Computed values

HSE06-D3(BJ)//r²SCAN+rVV10 run on H/Ge(111) at a coverage of one H on every top-layer Ge atom, etch step (*Ge)SiH2F → *GeH + SiHF(g) (SiHF leaving), in-plane cell area of 1.25 nm² (remark: its k-points omit Γ, so the gap may be too wide) finished: calculated gap of the thin slab with its surface states (before the step) = 1.82 eV, highest occupied level of the slab (before the step, relative to vacuum) = -4.97 eV, lowest unoccupied level of the slab (before the step, relative to vacuum) = -3.15 eV, calculated gap of the thin slab with its surface states (after the step, with any gaseous product gone) = 1.82 eV, highest occupied level of the slab (after the step, with any gaseous product gone, relative to vacuum) = -4.87 eV, lowest unoccupied level of the slab (after the step, with any gaseous product gone, relative to vacuum) = -3.05 eV
r²SCAN+rVV10 run on Cl/Si0.5Ge0.5(100)-(2×1) at a coverage of one Cl on each dimer atom, etch step (*Ge)GeCl3 + Cl2(g) → *GeCl + GeCl4(g) (Cl2 breaking the last Ge-Ge back bond; once the site has reacted with 2 Cl2), site: Ge, initial bonds (Å): Cl 2.17, Cl 2.17, Cl 2.19, Ge 2.57, bond broken: 2.57 Å, cell area: 1.22 nm² (remark: includes the strain of a crowded layer; its k-points omit Γ, so the gap may be too wide; may include the relief of strain in an etched pit; one random arrangement of the alloy) finished: calculated gap of the thin slab with its surface states (after the step, with any gaseous product gone) = 1.48 eV
HSE06-D3(BJ)//r²SCAN+rVV10 run on bare AlN(11-20), neutral Ca atom on Al's site, simulation cell of area 1.07 nm² (remark: includes a rearrangement of the surface; its k-points omit Γ, so the gap may be too wide) finished: calculated gap of the thin slab with its surface states (with Ca in the top atomic layer) = 1.65 eV, highest occupied level of the slab (with Ca in the top atomic layer, relative to vacuum) = -5.25 eV, lowest unoccupied level of the slab (with Ca in the top atomic layer, relative to vacuum) = -3.60 eV, calculated gap of the thin slab with its surface states (with Ca in the second atomic layer) = 2.08 eV, highest occupied level of the slab (with Ca in the second atomic layer, relative to vacuum) = -6.31 eV, lowest unoccupied level of the slab (with Ca in the second atomic layer, relative to vacuum) = -4.23 eV
r²SCAN+rVV10 run on (001)-oriented silicon strained −3.0% in plane, with its 2×1 surface capped by hydrogen, neutral S atom on Si's site, simulation cell of area 2.22 nm² (remark: a carrier lies partly on the slab's underside; includes a rearrangement of the surface; its k-points omit Γ, so the gap may be too wide) finished: calculated gap of the thin slab with its surface states (with S in the third atomic layer (under a dimer row)) = 0.73 eV, calculated gap of the thin slab with its surface states (with S in the ninth atomic layer) = 0.27 eV
r²SCAN+rVV10 run on α-cristobalite SiO2(101) with 4.9 single silanols per nm², etch step (*O)3SiF + HF(g) + H2O(g) → (*O)2SiF2 + *OH + H2O(g) (HF breaking the Si-O back bond, with H2O as the proton's relay; biaxially strained by +2%), 1.70 nm² cell finished: calculated gap of the thin slab with its surface states (before the step) = 6.60 eV, calculated gap of the thin slab with its surface states (at the transition state) = 6.05 eV, calculated gap of the thin slab with its surface states (after the step, with any gaseous product gone) = 6.55 eV
HSE06-D3(BJ)//r²SCAN+rVV10 run on a-Si2N2O (1.7 NH2 nm⁻², 3.4 OH nm⁻², 3.4 NH nm⁻²), etch step (*N)(*O)2Si(NH2) + HCl(g) → (*N)(*O)2SiCl + NH3(g) (HCl replacing NH2), site: Si, initial bonds: O 1.63 Å, O 1.64 Å, N 1.71 Å, N 1.72 Å, bond broken: 1.71 Å, cell area: 1.18 nm² (remark: one patch of a glass that a learned potential made; one site of one small amorphous model; the surface is metastable, as it has a lower form) finished: calculated gap of the thin slab with its surface states (before the step) = 5.19 eV, highest occupied level of the slab (before the step, relative to vacuum) = -6.25 eV, lowest unoccupied level of the slab (before the step, relative to vacuum) = -1.06 eV
HSE06-D3(BJ)//r²SCAN+rVV10 run on β-Si3N4(0001) with 6.0 NH2 and 6.0 NH per nm², reaction N-H* + BEt3 → N-BEt2* + C2H6 (first ligand exchange), 1.50 nm² cell finished: calculated gap of the thin slab with its surface states (before the step) = 4.14 eV, highest occupied level of the slab (before the step, relative to vacuum) = -4.87 eV, lowest unoccupied level of the slab (before the step, relative to vacuum) = -0.73 eV, calculated gap of the thin slab with its surface states (at the transition state) = 4.32 eV, calculated gap of the thin slab with its surface states (after the step, with any gaseous product gone) = 4.34 eV, highest occupied level of the slab (after the step, with any gaseous product gone, relative to vacuum) = -5.21 eV
HSE06-D3(BJ)//r²SCAN+rVV10 run on H/Si(110) at a coverage of one H on every top-layer Si atom, etch step F2(g) → F (on the site's neighbour Si) + F (on the site's own Si), with the surface's Si-Si parted (the first reaction of F2 near the Si-Si back bond of (*Si)(*SiH)SiF2; once the site has reacted with 1 HF), in-plane cell area of 1.25 nm² (remark: its electronic state is in doubt; its k-points omit Γ, so the gap may be too wide; the saddle may be that of another motion) finished: calculated gap of the thin slab with its surface states (at the transition state) = 1.46 eV
HSE06-D3(BJ)//r²SCAN+rVV10 run on InGaZnO4 (amorphous, bare surface), reaction TiCl4 → TiCl3* + Cl* (dissociative adsorption), simulation cell of area 1.16 nm² (remark: one patch of a glass that a learned potential made) finished: calculated gap of the thin slab with its surface states (before the step) = 2.99 eV, highest occupied level of the slab (before the step, relative to vacuum) = -8.03 eV, lowest unoccupied level of the slab (before the step, relative to vacuum) = -5.04 eV, calculated gap of the thin slab with its surface states (at the transition state) = 3.04 eV, calculated gap of the thin slab with its surface states (with the products adsorbed) = 2.68 eV
HSE06-D3(BJ)//r²SCAN+rVV10 run on hydroxylated monoclinic HfO2(-111), with 2.3 terminal OH and 2.3 bridging OH per nm², reaction O-InMe2* + H2O → O-InMe(OH)* + CH4 (co-reactant's ligand exchange; following O-H* + InMe3 → O-InMe2* + CH4; the grafted In is bonded to one O and one OH of the surface), simulation cell of area 1.31 nm² finished: calculated gap of the thin slab with its surface states (before the step) = 5.43 eV, highest occupied level of the slab (before the step, relative to vacuum) = -7.00 eV, lowest unoccupied level of the slab (before the step, relative to vacuum) = -1.57 eV, calculated gap of the thin slab with its surface states (at the transition state) = 5.67 eV, calculated gap of the thin slab with its surface states (after the step, with any gaseous product gone) = 5.71 eV, highest occupied level of the slab (after the step, with any gaseous product gone, relative to vacuum) = -7.05 eV
HSE06-D3(BJ)//r²SCAN+rVV10 run on (11-20) face of AlN, otherwise bare, reaction Cl* + H* → HCl(g) (recombinative desorption) at two bonded surface atoms (Al-Cl and N-H), simulation cell of area 1.07 nm² (remark: its k-points omit Γ, so the gap may be too wide) finished: calculated gap of the thin slab with its surface states (before the step) = 4.35 eV, highest occupied level of the slab (before the step, relative to vacuum) = -6.75 eV, lowest unoccupied level of the slab (before the step, relative to vacuum) = -2.40 eV, calculated gap of the thin slab with its surface states (after the step, with any gaseous product gone) = 4.75 eV, highest occupied level of the slab (after the step, with any gaseous product gone, relative to vacuum) = -6.55 eV, lowest unoccupied level of the slab (after the step, with any gaseous product gone, relative to vacuum) = -1.80 eV
HSE06-D3(BJ)//r²SCAN+rVV10 run on bare bixbyite In2O3(111) slab, etch step F2(g) → F (on 1 In and 1 O) + F (on 2 In), with the surface's In-O parted (F2 breaking its F-F bond), in-plane cell area of 1.78 nm² finished: calculated gap of the thin slab with its surface states (before the step) = 2.35 eV, highest occupied level of the slab (before the step, relative to vacuum) = -7.22 eV, lowest unoccupied level of the slab (before the step, relative to vacuum) = -4.87 eV, calculated gap of the thin slab with its surface states (with the products adsorbed) = 2.37 eV
HSE06-D3(BJ)//r²SCAN+rVV10 run on a-Ta2O5 surface with OH coverage of 4.7 nm⁻², etch step HCl(g) → Cl (held as an anion, near the surface but with no covalent bond to it) + H (on 1 O) (HCl splitting its H-Cl bond, starting over Ta and O), in-plane cell area of 1.27 nm² (remark: one patch of a glass that a learned potential made; the surface is metastable, as it has a lower form) finished: calculated gap of the thin slab with its surface states (before the step) = 4.80 eV, highest occupied level of the slab (before the step, relative to vacuum) = -7.42 eV, lowest unoccupied level of the slab (before the step, relative to vacuum) = -2.62 eV, calculated gap of the thin slab with its surface states (with the products adsorbed) = 4.59 eV
HSE06-D3(BJ)//r²SCAN+rVV10 run on bare monoclinic ZrO2(001), etch step *ZrF3 + HF(g) → *ZrF3-F + H (on 1 F) (HF splitting its H-F bond; once the site has reacted with 3 HF), 1.07 nm² cell (remark: the surface is metastable, as it has a lower form) finished: calculated gap of the thin slab with its surface states (before the step) = 5.07 eV, highest occupied level of the slab (before the step, relative to vacuum) = -7.99 eV, lowest unoccupied level of the slab (before the step, relative to vacuum) = -2.92 eV, calculated gap of the thin slab with its surface states (at the transition state) = 5.06 eV
HSE06-D3(BJ)//r²SCAN+rVV10 run on otherwise H-covered diamond(111), reaction Br* + H* → HBr(g) (recombinative desorption) at two neighbouring top atoms (C-Br and C-H), 0.88 nm² cell (remark: its k-points omit Γ, so the gap may be too wide) finished: calculated gap of the thin slab with its surface states (before the step) = 3.76 eV, highest occupied level of the slab (before the step, relative to vacuum) = -4.99 eV, lowest unoccupied level of the slab (before the step, relative to vacuum) = -1.23 eV
HSE06-D3(BJ)//r²SCAN+rVV10 run on bare bixbyite Y2O3(111) slab, etch step *OH + *OH → *O + H2O(g) (H2O forming from OH and a neighbouring OH; once the site has reacted with 2 HBr), in-plane cell area of 1.94 nm² (remark: the initial surface may have a lower form) finished: calculated gap of the thin slab with its surface states (before the step) = 4.38 eV, highest occupied level of the slab (before the step, relative to vacuum) = -6.58 eV, lowest unoccupied level of the slab (before the step, relative to vacuum) = -2.21 eV
HSE06-D3(BJ)//r²SCAN+rVV10 run on clean GaN(10-10), etch step ClF3(g) → ClF (on 1 N) + 2 F (each on 1 Ga) (ClF3 breaking its Cl-F bond), in-plane cell area of 0.99 nm² finished: calculated gap of the thin slab with its surface states (before the step) = 2.82 eV, highest occupied level of the slab (before the step, relative to vacuum) = -6.32 eV, lowest unoccupied level of the slab (before the step, relative to vacuum) = -3.50 eV
r²SCAN+rVV10 run on clean InAs(110), etch step *In + *AsH2 + HF(g) → *In-F + AsH3(g) (HF turning AsH2 into AsH3; once the site has reacted with 2 HF), in-plane cell area of 1.57 nm² (remark: its k-points omit Γ, so the gap may be too wide; the saddle covers only a later part of the step) finished: calculated gap of the thin slab with its surface states (at the transition state) = 1.74 eV
r²SCAN+rVV10 run on clean GaP(110), reaction Zn (adatom) + Ga (top layer) → Zn (top layer) + Ga (adatom) (incorporation of an adatom), 1.25 nm² cell (remark: its k-points omit Γ, so the gap may be too wide) finished: calculated gap of the thin slab with its surface states (with Zn as an adatom) = 1.68 eV, calculated gap of the thin slab with its surface states (with Zn in the top layer, and the Ga atom that it displaced as an adatom nearby) = 1.80 eV
HSE06-D3(BJ)//r²SCAN+rVV10 run on 4H-SiC(0001), with one H on each top Si atom, etch step (*C)3Si• + IF5(g) → (*C)3SiF + IF4(g) (the dangling bond taking F from IF5), 0.98 nm² cell (remark: on the hexagonally stacked one of this polytype's two terraces) finished: calculated gap of the thin slab with its surface states (before the step) = 2.21 eV, highest occupied level of the slab (before the step, relative to vacuum) = -5.63 eV, lowest unoccupied level of the slab (before the step, relative to vacuum) = -3.42 eV, calculated gap of the thin slab with its surface states (after the step, with any gaseous product gone) = 3.42 eV, highest occupied level of the slab (after the step, with any gaseous product gone, relative to vacuum) = -6.71 eV, lowest unoccupied level of the slab (after the step, with any gaseous product gone, relative to vacuum) = -3.29 eV
HSE06-D3(BJ)//r²SCAN+rVV10 run on bare β-Ga2O3(010) slab, etch step *OH + *OH → *O + H2O(g) (H2O forming from OH and a neighbouring OH; once the site has reacted with 2 HCl), in-plane cell area of 1.37 nm² (remark: the surface is metastable, as it has a lower form) finished: calculated gap of the thin slab with its surface states (after the step, with any gaseous product gone) = 3.04 eV, highest occupied level of the slab (after the step, with any gaseous product gone, relative to vacuum) = -7.18 eV, lowest unoccupied level of the slab (after the step, with any gaseous product gone, relative to vacuum) = -4.15 eV
HSE06-D3(BJ)//r²SCAN+rVV10 run on wurtzite ZnO(10-10) fluorinated to 11.9 F nm⁻², etch step *ZnF + HF(g) → *ZnF-F + H (on 1 O), where F is shared with Zn and Zn (HF splitting its H-F bond), initial Zn coordination: O at 1.88, O at 1.93, O at 1.99, F at 2.05 Å, lateral cell area 1.34 nm² (remark: the saddle covers only a later part of the step; the surface is metastable, as it has a lower form) finished: calculated gap of the thin slab with its surface states (at the transition state) = 2.98 eV
r²SCAN+rVV10 run on (0001) surface of α-Al2O3, hydroxylated with 15.3 bridging OH per nm², reaction O-H* + SiBr4 → O-SiBr3* + HBr (first ligand exchange), simulation cell of area 1.37 nm² finished: calculated gap of the thin slab with its surface states (before the step) = 4.97 eV, calculated gap of the thin slab with its surface states (after the step, with any gaseous product gone) = 4.34 eV
HSE06-D3(BJ)//r²SCAN+rVV10 run on otherwise clean GaP(110), reaction CH3* + H* → CH4(g) (recombinative desorption) at two bonded surface atoms (Ga-CH3 and P-H), 1.25 nm² cell (remark: its k-points omit Γ, so the gap may be too wide) finished: calculated gap of the thin slab with its surface states (before the step) = 2.38 eV, highest occupied level of the slab (before the step, relative to vacuum) = -5.88 eV, lowest unoccupied level of the slab (before the step, relative to vacuum) = -3.49 eV, calculated gap of the thin slab with its surface states (at the transition state) = 2.40 eV, calculated gap of the thin slab with its surface states (after the step, with any gaseous product gone) = 2.34 eV, highest occupied level of the slab (after the step, with any gaseous product gone, relative to vacuum) = -6.03 eV
HSE06-D3(BJ)//r²SCAN+rVV10 run on fluorinated rutile GeO2(110), with 5.6 terminal F and 5.6 bridging F per nm², etch step *GeF2 + *O + HF(g) + H2O(g) → *GeF2-F + *O-H + H2O(g) (HF splitting its H-F bond over GeF2 and O, with H2O as the proton's relay), at a site with one Ge that starts bonded to O at 1.84, O at 1.84, O at 1.86, O at 1.86, F at 1.92 and F at 1.92 Å, 1.07 nm² cell (remark: sensitive to the slab's thickness) finished: calculated gap of the thin slab with its surface states (before the step) = 4.05 eV, highest occupied level of the slab (before the step, relative to vacuum) = -10.79 eV, lowest unoccupied level of the slab (before the step, relative to vacuum) = -6.74 eV
HSE06-D3(BJ)//r²SCAN+rVV10 run on monolayer MoSe2, etch step ClF3(g) → ClF2 (near the surface, with no covalent bond to it) + F (on 1 Se), where the ClF2 is held as an anion (ClF3 breaking its Cl-F bond), in-plane cell area of 1.51 nm² (remark: its k-points omit Γ, so the gap may be too wide) finished: calculated gap of the thin slab with its surface states (before the step) = 2.01 eV, highest occupied level of the slab (before the step, relative to vacuum) = -5.75 eV, lowest unoccupied level of the slab (before the step, relative to vacuum) = -3.74 eV, calculated gap of the thin slab with its surface states (at the transition state) = 0.80 eV, calculated gap of the thin slab with its surface states (with the products adsorbed) = 1.64 eV
HSE06-D3(BJ)//r²SCAN+rVV10 run on clean InP(001)-2×4 reconstruction with mixed dimers, reaction NH3(g) → NH2* + H* (dissociative adsorption; NH2 goes to the In atom and H to the P atom) at the two atoms of one dimer (bare In and bare P), simulation cell of area 2.77 nm² (remark: its k-points omit Γ, so the gap may be too wide) finished: calculated gap of the thin slab with its surface states (before the step) = 1.68 eV, highest occupied level of the slab (before the step, relative to vacuum) = -4.76 eV, lowest unoccupied level of the slab (before the step, relative to vacuum) = -3.08 eV, calculated gap of the thin slab with its surface states (at the transition state) = 1.70 eV, calculated gap of the thin slab with its surface states (with the products adsorbed) = 1.67 eV